Simulation summary

[PBEsol at r²SCAN's lattice] β-gallium sesquioxide (space group C2/m), Si on the Ga site next to interstitial O, charge +1, at a 4-fold site of Ga and a 3-fold site of O, Cs symmetry, local vibrational mode: the highest of 5, mainly a stretch of O-O (remark: its lab check passed, but had no case like this): harmonic vibrational frequency = 1032 cm^-1
[ωB97M-V/SMD//B3LYP-D4] second intermediate in the aqueous cleavage of the Si-O bond of Si(OH)3-OSi(CH3)3 (a cluster model of a silylated oxide or low-k film) by H3PO4, 3 further explicit waters, etchant at 1 mol/L, associative path; at this point: adduct: Wiberg index of the scissile Si–O bond to the leaving group = 0.72, central Si atomic charge (IAO) = 1.88 e, IAO charge q(O) of the leaving atom = -1.01 e
[LDA] a parallel bilayer of boron phosphide sliding from Ab Bc to Ab Ca stacking, sites lettered from the bottom, anions in capitals (remark: the same calculation in r2SCAN+rVV10 missed its lab check): width of a shear stacking boundary according to the Frenkel-Kontorova model = 4.49 nm
[r²SCAN on HSE06 geometries] sapphire (aluminum(III) oxide), Cl on the O site next to Mg on the Al site, charge +1, spin 1/2, about C1 symmetry, nucleus: O with 4 Al at 1.89 to 2.08 Å, 2.37 Å from the atom with the most spin (remark: this charge is never the stable one): ¹⁷O nuclear quadrupole coupling e²Qq/h = -2.55 MHz, atomic spin population (Voronoi partitioning) = 0.256 electrons